Simulation summary

Calculations on the Si_Hf–Ti_Hf complex in ferroelectric orthorhombic hafnium dioxide (C1-symmetric defect with net charge 0) with PBEsol at r²SCAN's lattice yield a mean distance from Si to 3 O neighbours (for the defect's Si) of 1.756 Å.